Computed values

[r2SCAN] cubic Pt₃Rh (Pm3̄m, no. 221): cell volume per atom = 14.9 Å³/atom
[LDA] alpha-Al2O3 (R-3c), neutral Al vacancy, 40-atom cell: calculated widest gap in the density of states around EF = 5.729 eV, calculated energy gap between occupied and unoccupied states = 0.000 eV; vs experiment: undoped Al2O3 (sapphire, R-3c): band gap 9.0 eV
[PBEsol] Mg2PCl (P-6m2) (remark: doubtful): total (electronic + ionic) dielectric constant = 10.4
[PBEsol] tetragonal F₂V (P4₂/mnm, no. 136), neutral hydrogen interstitial defect (Hᵢ), (001)-oriented, in-plane biaxial strain of +0.5%, supercell size 24 atoms: displacement d_max of the most displaced host atom = 0.359 Å
[PET-MAD-S 1.6 (machine-learned potential)] beta-BaZn2As2 (I4/mmm), neutral Zn-on-As antisite, 25-atom cell, from the pure elements: E_f = 2.74 eV
[r2SCAN] 1T-HfS2 (P-3m1), sheet, 1 layer: electron affinity = 5.11 eV
[PBE] rock-salt LaSe (Fm-3m), (110) surface, 6.3 Å film: DOS within ~0.2 eV of EF = 0.523 states/eV per atom
[r2SCAN] monoclinic Cu₅Pt (C2/m, no. 12), (100) face, 10.5 Å slab: DOS within ~0.2 eV of EF = 0.357 states/eV per atom
[PBEsol] monoclinic ordered Sn₀.₂₅Si₀.₅Ge₀.₂₅O₂ (C2, no. 5): total (electronic + ionic) dielectric constant = 5.2
[PBEsol] W2Mo (Fmmm), (010) surface, 6.7 Å film: nearest-neighbor distance averaged over all atoms = 2.666 Å, film thickness measured between the outermost atomic centers = 4.307 Å, minimum interatomic distance = 2.665 Å
[PBEsol] WSn2 (P6222), (0001) surface, 7.5 Å film: E_vac − EF = 4.21 eV
[PBE] CoNiSi4 (R-3m), (11-20) surface, 7.6 Å film: E_vac − EF = 4.94 eV
[PBEsol] TiNiSi2 (Pmn21), (100) surface, 9.5 Å film: E_vac − EF = 4.36 eV
[PBE] AgZr2 (I4/mmm): DOS within ~0.4 eV of EF = 0.712 states/eV per atom
[HSE06@PBE] orthorhombic LiNOSi (Pca2₁, no. 29), (100) face, 10.4 Å slab: electron affinity = 1.92 eV
[r2SCAN] Heusler GeLiPd₂ (Fm3̄m, no. 225), (110) face, 8.5 Å slab: E_vac − EF = 4.27 eV